First-principles data

With PBEsol on HSE06 geometries, we obtain for P substituting for Si next to a C monovacancy (PSi–VC) in 4H-silicon carbide (4H polytype, charge +2, spin 1/2, on the quasi-cubic site of C and the quasi-cubic site of Si, about C3v symmetry, nucleus: C with 4 Si at 1.85 to 1.90 Å, 4.87 Å from the atom with the most spin, mean of 3 alike) an A_iso(¹³C) of 11.6 MHz, a ¹³C anisotropic hyperfine parameter b (A∥ = a + 2b) of 2.79 MHz and an integrated spin magnetization in the atom's Voronoi volume of 0.028 electrons.